Simulation summary

HgMg4SeTe4 in Imm2
functional: MS1
effective mass of electrons: 0.22 m_e

Ir4Ba3Ge4 in I-42m, ruthenium replacing iridium, 1 in every 12 substituted
functional: hybrid DFT (HSE06)
substitution energy: 0.6 eV

Ga2Au2ScY, (11-20)-oriented film, roughly 9 Å in thickness, outermost Au sites occupied by Hg
functional: BEEF-vdW
calculated band gap: 0.0 eV

MoTaS2Se2 in P3m1, phosphorus replacing selenium (site 1 of 4), 1 in every 12 substituted
functional: DFT (r2SCAN)
remark: doubtful: it includes the strain energy of another functional's geometry
substitution energy: 1.4 eV